formula	system	theory	remark	result
antiferrodistortive strontium titanate	Os_Ti center, charge -1, spin 1/2, about C4h symmetry	r2SCAN on HSE06 geometries	some of the distortion may be the host's own	total oxygen spin population 0.32 electrons; total osmium spin population 0.73 electrons; total strontium spin population 0.00 electrons; total titanium spin population -0.04 electrons
rutile tin dioxide	Pd_Sn center, q = -1, S = 1/2, ~C_2h	r2SCAN on HSE06 geometries	-	total oxygen spin population 0.34 electrons; total palladium spin population 0.64 electrons; total tin spin population 0.02 electrons